First-principles data

Calculations on S on O's site in monoclinic HfO2 in P21/c (on the O site with 3 Hf neighbours at a mean 2.08 Å, net spin 0 μB at charge +2 and 1 μB at charge +1) with r2SCAN (remark: it has rearranged away from the named sites; one charge is never the lowest (negative U); such energies were too low in their lab check) yield a classical (Franck-Condon) emission energy for radiative electron capture at charge +2 of 0.77 eV.
Calculations on Zn at an interstitial site in c-Si (total magnetization (μB): 0 for q = +2, 1 for q = +1) with HISS (remark: such values missed their lab check) yield a classical (Franck-Condon) emission energy for radiative electron capture at charge +2 of 0.88 eV, a vertical photoionisation energy for electron release from charge state +1 of 0.90 eV, an E$_{em}$ for hole capture at q = +1 (vertical, if radiative) of 0.51 eV and a vertical excitation energy from the VBM to the defect level, initial charge state +2 of 0.54 eV.
Calculations on Ru at an interstitial site in wurtzite GaN in #186 (net magnetization 1 μB (q = +1), 0 μB (q = 0), metastable geometry for q = +1) with r2SCAN (remark: one charge is never the lowest (negative U); the spin is unsure; such energies were too low in their lab check) yield a classical (Franck-Condon) emission energy for radiative electron capture at charge +1 of 0.07 eV, a vertical photoionisation energy for electron release from charge state 0 of 1.02 eV, an E$_{em}$ for hole capture at q = 0 (vertical, if radiative) of 1.34 eV and a vertical excitation energy from the VBM to the defect level, initial charge state +1 of 2.29 eV.
Calculations on Pt on Si's site in alpha-quartz SiO2 in P3221 (net spin 2 μB at charge 0 and 1 μB at charge -1) with DD-r2SCAN (remark: such values missed their lab check) yield a classical (Franck-Condon) emission energy for radiative electron capture at charge 0 of 4.74 eV, a vertical photoionisation energy for electron release from charge state -1 of 6.95 eV, an E$_{em}$ for hole capture at q = -1 (vertical, if radiative) of 3.63 eV and a vertical excitation energy from the VBM to the defect level, initial charge state 0 of 5.84 eV.
Calculations on a C atom occupying a N lattice site in beta-Si$_{3}$N$_{4}$ (N site type: 3 × Si at mean 1.73 Å, spin polarization 0 μB at q = +1 and 1 μB at q = 0) with r2SCAN (remark: a lower electronic state was found; such energies were too low in their lab check) yield a classical (Franck-Condon) emission energy for radiative electron capture at charge +1 of 1.31 eV and a vertical excitation energy from the VBM to the defect level, initial charge state +1 of 3.67 eV.
With DD-r2SCAN, we obtain for a Mg atom occupying a Si lattice site in 4H-SiC (Si(k) site, total magnetization 1 μ_B (q = -1) and 0 μ_B (q = -2)) (remark: such values missed their lab check) a classical (Franck-Condon) emission energy for radiative electron capture at charge -1 of 1.76 eV, a vertical photoionisation energy for electron release from charge state -2 of 2.55 eV, an E$_{em}$ for hole capture at q = -2 (vertical, if radiative) of 0.95 eV and a vertical excitation energy from the VBM to the defect level, initial charge state -1 of 1.74 eV.